Crystal & Symmetry & Functional & Result \\
\hline
YbOs2Si2 & I4/mmm & r2SCAN & largest sphere-integrated spin magnetic moment 0.32 μ_B \\
LiScNiSn & F-43m & r2SCAN & band gap pressure coefficient 15.5 meV/GPa; calculated band-gap deformation potential dE_g/d ln V -1.53 eV; calculated V(∂E_g^dir/∂V) -1.35 eV; bulk modulus of elasticity 98.6 GPa \\
Ba2ZnTcO6 & Fm-3m & r2SCAN & Ba 5p electron count per atom (filled states) 5.9; centroid of the occupied Ba 5p PDOS (E_F = 0) -11.84 eV; Zn 3d electron count per atom (filled states) 9.9; centroid of the occupied Zn 3d PDOS (E_F = 0) -6.02 eV; Tc 4d electron count per atom (filled states) 4.4; centroid of the occupied Tc 4d PDOS (E_F = 0) -5.47 eV \\
ordered Hf0.5Ti0.5Au2 & P4/mmm & r2SCAN & Au–Au nearest-neighbor distance 2.80 Å; first-neighbor distance r(Ti–Au) 2.85 Å; first-neighbor distance r(Hf–Au) 2.88 Å \\
Ag3Zn2Ga2 & C2/m & r2SCAN & bulk modulus 89 GPa \\
Ti5Ni4Ir & P4/mmm & r2SCAN & resistivity–mean free path product along the worst axis 89.1 ×10⁻¹⁶ Ω m² \\
CaLaAgSi3 & Fmmm & r2SCAN & electric field gradient V_zz at Ca -0.89 ×10²¹ V/m²; EFG asymmetry parameter η at the Ca site 0.27; Ca quadrupolar coupling constant C_Q (absolute value) 0.880 MHz; highest nuclear quadrupole resonance frequency of calcium 0.187 MHz; electric field gradient V_zz at La -1.51 ×10²¹ V/m²; EFG asymmetry parameter η at the La site 0.40 \\
CsRb2SiF7 & P4/mbm & r2SCAN & first-neighbor distance r(Si–F) 1.69 Å; first-neighbor distance r(Rb–F) 2.86 Å; first-neighbor distance r(Cs–F) 2.93 Å \\